First-principles data

With TASK, we obtain for interstitial H near the interface of amorphous Al2O3 on ZnO(11-20) (1.8 Å from interface 1 in a-Al2O3, bonded to 1 O for q = +1 and to 1 Al for q = -1) (remark: one site in one model; one charge is only metastable; not converged with the cell's size; the same calculation in HSE06 missed its lab check) a defect transition level (+1/0) above EV of ZnO of 4.84 eV and a defect transition level (+1/-1) above EV of ZnO of 2.73 eV.